* K6NiSi2O8 in P-1: r2SCAN+U electron effective mass m_e* at 6° to [11̄0] 2.4 m_0, electron effective mass at 9° from c* 4.1 m_0
* CsH₃PO₃F in P2₁/c, monoclinic: r2SCAN+rVV10 electron m* (∥ b) 0.95 m_0, effective electron mass at 14° to the a direction 0.99 m_0, electron effective mass at 14° from c* 1.6 m_0